First-principles data

| formula | space group | method | elastic constant C33 [GPa] | elastic constant C44 [GPa] | Poisson's ratio ν_H in the Hill approximation | longitudinal sound velocity v_l (polycrystalline) [km s⁻¹] | transverse wave speed c_T in a polycrystalline solid [km s⁻¹] | θ_D from the mean sound velocity [K] |
|---|---|---|---|---|---|---|---|---|
| RbBaSrO₆I | R3 | DFT-PBEsol | 97.92 | 18.11 | 0.296 | 3.962 | 2.135 | 269.6 |